We ran r2SCAN on barium metatantalate (P4/m) and found that its formation energy per atom is -3.27 eV/atom.
When 2H-barium nickelate is calculated with r2SCAN, the formation energy per atom is -1.96 eV/atom.
We ran vdW-DF3-opt2 on scandium sesquichloride (C2/m) and found that its formation energy per atom is -1.95 eV/atom.
When YMgZn17 (R3m) is calculated with r2SCAN+rVV10, the formation energy per atom is -0.15 eV/atom.
When Ca3Zr2O7 (Cmcm) is calculated with r2SCAN+rVV10, the formation energy per atom is -3.53 eV/atom.
We ran r2SCAN+rVV10 on InSbSe (C2/m) and found that its formation energy per atom is -0.41 eV/atom.
We ran r2SCAN on Ce3Mn4Pb4 (Immm) and found that its formation energy per atom is -0.32 eV/atom.
When scandium dioxide (C2/m) is calculated with r2SCAN+rVV10, the formation energy per atom is -3.22 eV/atom.
As measured, CuAu3 (phase not stated) has a formation enthalpy of -16.1 kJ/mol (298 K). We ran r2SCAN on L12-ordered CuAu3 and found that its formation energy per atom is -0.02 eV/atom.
We ran r2SCAN on Zr6TiN8 (Fm-3m) and found that its formation energy per atom is -1.89 eV/atom.
We ran r2SCAN+U on Ca16Cr15SeO48 (P-1) and found that its formation energy per atom is -2.60 eV/atom.
We ran r2SCAN on NdCoGe3 (I4mm) and found that its formation energy per atom is -0.52 eV/atom.
We ran HSE06 on Ba17Cr12SnS36 (P1) and found that its formation energy per atom is -1.66 eV/atom.
We ran r2SCAN+rVV10 on SnTe2 (P-3m1) and found that its formation energy per atom is -0.14 eV/atom.
When BiInO4 (P2/c) is calculated with r2SCAN+rVV10, the formation energy per atom is -1.36 eV/atom.
When K2Nb3Br9 (C2/m) is calculated with r2SCAN+rVV10, the formation energy per atom is -1.35 eV/atom.
When Ga4PbSb2Te (I-42m) is calculated with HSE06+D3, the formation energy per atom is -0.10 eV/atom.
We ran r2SCAN on Ca16RuSi7O32 (Cm) and found that its formation energy per atom is -3.18 eV/atom.
In the lab, Cs2NpO4 (I4/mmm) shows a formation enthalpy of -1788.1 kJ/mol (298.15 K). We ran r2SCAN+U on cesium neptunate (I4/mmm) and found that its formation energy per atom is -2.65 eV/atom.
When Bi2MgMnO6 (P21/c) is calculated with r2SCAN+U, the formation energy per atom is -1.86 eV/atom.
When BaIn4Te7 (Pmn21) is calculated with r2SCAN+rVV10, the formation energy per atom is -0.69 eV/atom.
When V2Cu (Immm) (no spin) is calculated with r2SCAN, the formation energy per atom is 0.15 eV/atom.
When MoRu2 (Cmcm) is calculated with r2SCAN, the formation energy per atom is 0.04 eV/atom.
We ran r2SCAN+rVV10 on MgH2Se2O8 (P21/c) and found that its formation energy per atom is -1.18 eV/atom.
We ran r2SCAN on SrCd2 (Imma) and found that its formation energy per atom is -0.38 eV/atom.
When Mg12Zn11GeSe24 (Pm) is calculated with HSEsol, the formation energy per atom is -1.08 eV/atom.
We ran r2SCAN on Ce3O2Se3 (I4/mmm) and found that its formation energy per atom is -2.81 eV/atom.
When Mn16O3TeF24 (I222) is calculated with r2SCAN+U, the formation energy per atom is -2.67 eV/atom.
Experiment gives MgTe (phase not stated) a formation enthalpy of -50 kcal/mol (298 K). We ran r2SCAN+rVV10 on zinc blende magnesium telluride (no spin) and found that its formation energy per atom is -1.03 eV/atom.
When CaAg8Zn15Ga8S32 (I-4) is calculated with r2SCANh, the formation energy per atom is -0.87 eV/atom.
When Ti3NiSi3 (C2/m) is calculated with r2SCAN, the formation energy per atom is -0.80 eV/atom.
When TaAlGe (Fdd2) is calculated with r2SCAN, the formation energy per atom is -0.30 eV/atom.